DFT results

| Formula | System | Functional | Remark | Initial-state part of the C 1s shift (relative to C bonded to 3 H and N in gaseous Ta(NMe2)5, after adding the adsorbate-free surface's work function) [eV] |
|---|---|---|---|---|
| clean Rh(111) | C atom (bonded to 3 H and N; one of 9 alike) of intact adsorbed Ta(NMe2)5, 1.01 nm⁻² coverage | r²SCAN ΔSCF on r²SCAN+rVV10 geometries | not checked against measurements; at best metastable, as a reacted form is lower | 1.78 |